DFT results

According to ωB97M-V//ωB97X-D3(BJ), gaseous BMe3(thf) (name: trimethyl(tetrahydrofuran)boron) has a C 2p AO contribution to the ionized MO (vertical ionization) of 56 %, a B 2p AO contribution to the ionized MO (vertical ionization) of 13 %, a H 1s AO contribution to the ionized MO (vertical ionization) of 13 %, an O 2p AO contribution to the ionized MO (vertical ionization) of 11 % and a root-mean-square (RMS) radius of the orbital from which the electron is removed in vertical ionization of 1.9 Å.